Computed values

| Compound | Space group | Functional | Result |
|---|---|---|---|
| SnBrF | Pnma, No. 62 | B3LYP | calculated least direct gap 5.21 eV; density 2.13 g/cm³; energy above competing phases -13 meV/atom |
| ScPt2In | Fm-3m | PBEsol | net moment 0.00 μB/atom |
| KTl$_2$La$_3$Se$_6$ | P$\bar{3}$m1, No. 164 | r2SCAN | shear modulus 21 GPa; Young's modulus 52 GPa |
| InS$_9$ | P$\bar{3}$, No. 147 | HSEsol | net moment 0.00 μB/atom |